First-principles data

Q: What does r²SCAN give for Ba3PbCl4F4 (space group P4mm)?
A: The average Bader volume per Ba atom is 24.0 Å3, the average Bader volume per Pb atom is 22.1 Å3, the average Bader volume per Cl atom is 30.5 Å3 and the average Bader volume per F atom is 13.9 Å3.